Task: estimate the MACE-MPA-0 (machine-learned potential) result for a substitutional Co impurity at the Ni site (Co(Ni)) in Al4NiPt3 (R3) (1-in-4 replacement).
Answer: substitution energy 0.35 eV

Q: What does DFT (PBEsol) give for BeS2Zn (R3m)?
A: The calculated smallest direct gap is 3.200 eV.

Task: estimate the DFT (PBE) result for Ge3NbSi3Ta2 (C2).
Answer: formation energy -0.36 eV per atom

Task: estimate the r2SCAN+rVV10 result for a substitutional Bi impurity at the Te site (Bi(Te)) (site 3 of 3) in ordered MoS0.5Te1.5 (Imm2) (with 16.7% bismuth).
Answer: lattice constant a 3.400 Å, lattice constant b 28.90 Å, lattice constant c 5.920 Å, mean distance from the doped site to its 3 nearest neighbours 2.899 Å and change in volume per atom 0.609 %

Task: estimate the DFT (PBEsol) result for the (010) facet of brookite (titania) (9.2 Å thick).
Answer: electron affinity 5.31 eV
As measured, TiO2 (rutile, P42/mnm) has an electron affinity of 4 eV (single crystal, derived from Au barrier height, assuming effective mass 9 m0, Au Schottky barrier).

Task: estimate the r2SCAN+rVV10 result for a neutral In interstitial (In(i)) in Al2InSb3 (P3m1) (36-atom supercell, referenced to the pure elements) (remark: doubtful: it includes the strain energy of another functional's geometry).
Answer: formation energy 2.18 eV

Task: estimate the AM05 result for a substitutional Nb impurity at the Zr site (Nb(Zr)) in cubic calcium zirconium oxide (Pm-3m) (with 25% niobium).
Answer: calculated widest gap near the Fermi level 2.937 eV and calculated gap between filled and empty levels 0.000 eV

Q: What does DFT (LDA) give for a (001)-oriented yttrium orthoniobate surface (P2/c) (10.5 Å thick) (remark: doubtful: it includes the strain energy of another functional's geometry)?
A: The surface energy is 1.42 J/m².